DFT results

- bare Co(0001), surface Co atom (bonded to 9 Co, and to 2 C of the adsorbate; 0.1 Å above the adsorbate-free surface's top heavy atom; one of 2 alike) beside reacted MgCp2 (split into C5H5Mg (on Co) and C5H5 (on Co)), coverage 1.19 per nm²: RPBE ΔSCF on r2SCAN+rVV10 geometries (remark: its lab check passed, but had no case like this; other products may be lower; about the mean of a spin-split line) ΔBE(Co 2p3/2) vs. the substrate peak -0.14 eV
- CoSi2(111) (bare, Si-Co-Si termination), Co atom (in C4CoO4; bonded to 4 C, and to Si of the surface; Co-C 1.76 to 1.83 Å, Co-surface Si 2.46 Å) of reacted Co2(CO)8 (split into 2 × C4CoO4 (on Co and Si)), adsorbate coverage of 0.91 per nm²: r2SCAN ΔSCF on r2SCAN+rVV10 geometries (remark: its lab check passed, but had no case like this; other products may be lower; less sure for a transition metal in a compound) ΔBE(Co 2p3/2) vs. the substrate peak 1.69 eV, initial-state contribution to the Co 2p3/2 core-level shift relative to the substrate peak 1.69 eV, final-state (screening) contribution to the Co 2p3/2 binding energy shift from the substrate line 0.00 eV